DFT results

According to r2SCAN with spin–orbit coupling, CaMgZn₂H₈ [P3̄] has a SOC-corrected r2SCAN band gap of 3.87 eV. According to r2SCAN with spin–orbit coupling, C₇H₆Cl₄N₂O₂ [Cc] has a SOC-corrected r2SCAN band gap of 2.97 eV.